Calculated properties

HSE gives the (11-20) surface of MgHg3Te4 (space group R3m) (6.9 Å film) a computed VBM–CBM gap of 1.70 eV.
BEEF-vdW predicts that hexagonal Nb$_2$IrAl$_3$ (space group P6$_3$/mmc, no. 194) has a computed VBM–CBM gap of 0.00 eV.
HSE gives the (11-20) surface of TiCrAlC (space group P-6m2) (7.3 Å film) a computed VBM–CBM gap of 0.00 eV.
HISS predicts that an orthorhombic MnFe$_2$Ga(0 1 0) slab (space group Immm, no. 71) (4.0 Å thick film) has a computed VBM–CBM gap of 0.00 eV.
HSEsol gives a tetragonal LaHfRh$_2$(1 1 0) slab (space group P4/mmm, no. 123) (9.2 Å thick film) a computed VBM–CBM gap of 0.00 eV.
GGA-PBEsol predicts that a (001) film of Ti3In (about 10 Å thick ({10-10} on the underlying hexagonal axes), with Tl for the outermost In) has a computed VBM–CBM gap of 0.00 eV.
HSE gives tetragonal TiCoAgAl (space group P4mm, no. 99) a computed VBM–CBM gap of 0.00 eV.
HISS+SOC predicts that a tetragonal TaGeSb(1 0 0) slab (space group P4/nmm, no. 129) (5.6 Å thick film) has a computed VBM–CBM gap of 0.00 eV.